Simulation summary

Formula & Symmetry & Method & Result \\
\hline
AgHfSi2 & P4/nmm & r²SCAN & length of lattice vector a 3.764 Å; unit cell dimension c 9.388 Å; mass density 8.552 g/cm^3; mean NN distance 2.691 Å \\
Cr5Ta3 & Cmmm & r²SCAN & length of lattice vector a 6.051 Å; cell length b 8.599 Å; unit cell dimension c 4.250 Å; mass density 12.06 g/cm^3; mean NN distance 2.594 Å; minimum distance from Cr to its nearest neighbors 2.579 Å \\